Simulation summary

ωB97X-D3(BJ) predicts that the gas-phase ligand exchange MoBr4 + SiH(CH3)3 → MoHBr3 + SiBr(CH3)3 has a Mo-H distance (new bond in the first product) of 1.65 Å, a Mo-H Mayer bond order (new bond in the first product) of 0.97, a Hirshfeld charge on the Mo in the first product of 0.47 e, a Si-Br distance (new bond in the second product) of 2.24 Å, a Si-Br Mayer bond order (new bond in the second product) of 1.06 and a Hirshfeld charge on the Si in the second product of 0.37 e.
ωB97X-D3(BJ) gives the gas-phase ligand exchange MoH2(EtCp)2 + SiH3N(CH3)2 → MoH(N(CH3)2)(EtCp)2 + SiH4 a Mo-H distance (reacting bond in the first reactant) of 1.67 Å, a Mo-H Mayer bond order (reacting bond in the first reactant) of 0.84, a Hirshfeld charge on the Mo in the first reactant of 0.35 e, a Si-N distance (reacting bond in the second reactant) of 1.72 Å, a Si-N Mayer bond order (reacting bond in the second reactant) of 1.11 and a Hirshfeld charge on the Si in the second reactant of 0.34 e.
ωB97X-D3(BJ) gives the reactant complex of the gas-phase insertion MoHCp(CO)3 + SiF2 → Mo(SiHF2)Cp(CO)3 (singlet) a Mo-H distance (bond that the reaction breaks) of 1.73 Å, a Mo-H Mayer bond order (bond that the reaction breaks) of 0.62, a Mo-Si distance (bond that the reaction forms) of 3.58 Å, a Mo-Si Mayer bond order (bond that the reaction forms) of 0.17, a Si-H distance (bond that the reaction forms) of 2.00 Å and a Si-H Mayer bond order (bond that the reaction forms) of 0.25.